* octafluorocyclobutane adsorbed on bare Al(111), coverage 0.91 per nm², intact: r²SCAN+rVV10 min. nonbonded d(F···Al), F in adsorbate, Al in surface 3.51 Å